| formula | theory | film–substrate separation [Å] |
|---|---|---|
| CuAu(101) on ZnF2(110) (rutile structure) | r2SCAN+rVV10 | 2.04 |
| interface between K(110) and Sr-terminated SrHfO$_3$(101) | r2SCAN+rVV10 | 2.68 |
| interface between Ir(001) and rutile-type GeO$_2$(100) | r2SCAN+rVV10 | 1.55 |
| interface between CoAl(110) and polar orthorhombic hafnia-type HfO$_2$(210) | r2SCAN+rVV10 | 1.66 |
| interface between Au(111) and rutile-type TiO$_2$(110) | r2SCAN+rVV10 | 2.24 |
| interface between Cr(110) and AlPO$_4$(10$\bar{1}$2) | r2SCAN+rVV10 | 1.24 |
| interface between Mo(110) and Sr-terminated SrHfO$_3$(101) | r2SCAN+rVV10 | 2.44 |
| Mo(110) on ScPO4(100) (zircon structure) | r2SCAN+rVV10 | 2.03 |
| interface between Fe(110) and La-terminated La$_2$SiO$_5$(010) | r2SCAN+rVV10 | 1.79 |
| interface between Ni(111) and BaWO$_4$(001) | r2SCAN+rVV10 | 2.13 |
| Be(0001) on Pd-ended PdCoO2(0001) (delafossite structure) | r2SCAN+rVV10 | 1.83 |
| interface between Cr(110) and KMgF$_3$(110) | r2SCAN+rVV10 | 1.86 |
| Ag(001) on SnO2(101) (rutile structure) | r2SCAN+rVV10 | 1.98 |
| interface between Ni(111) and SrHfO$_3$(001) | r2SCAN+rVV10 | 1.74 |
| interface between Na(110) and SrF$_2$(111) | r2SCAN+rVV10 | 2.49 |
| interface between Ru(0001) and anatase-type TiO$_2$(001) | r2SCAN+rVV10 | 1.64 |
| In(101) on ZrO2(001) (baddeleyite structure) | r2SCAN+rVV10 | 2.21 |
| Rh(001) on AlF3(10−10) (rhombohedral trifluoride structure) | r2SCAN+rVV10 | 2.45 |
| interface between Pb(111) and ZrSiO$_4$(101) | r2SCAN+rVV10 | 2.69 |
| interface between W(110) and RuB$_2$(110) | r2SCAN+rVV10 | 1.76 |
| interface between Ni(111) and IrO$_2$(101) | r2SCAN+rVV10 | 1.45 |
| interface between Pt(111) and CaCO$_3$(10$\bar{1}$4) | r2SCAN+rVV10 | 2.34 |
| interface between Cu$_3$Au(111) and polar orthorhombic hafnia-type ZrO$_2$(110) | r2SCAN+rVV10 | 2.24 |
| interface between Fe(110) and rutile-type TiO$_2$(101) | r2SCAN+rVV10 | 1.59 |
| RuAl(110) on V2C(111) (ζ-Fe2N structure) | r2SCAN+rVV10 | 1.55 |
| interface between Sn(100) and Al-terminated Ti$_2$AlC(0001) | r2SCAN+rVV10 | 2.53 |
| interface between Cr(110) and Ta$_2$O$_5$(110) | r2SCAN+rVV10 | 1.05 |
| interface between Ru(0001) and YOF(0001) | r2SCAN+rVV10 | 2.34 |
| CoAl(110) on LiF(001) (rock salt structure) | r2SCAN+rVV10 | 2.35 |
| interface between Os(0001) and α-cristobalite-type SiO$_2$(001) | r2SCAN+rVV10 | 1.92 |
| Li(110) on Si3N4(10−10) (β-silicon nitride structure) | r2SCAN+rVV10 | 1.24 |
| TiN(001) on TiO2(001) (anatase structure) | r2SCAN+rVV10 | 1.86 |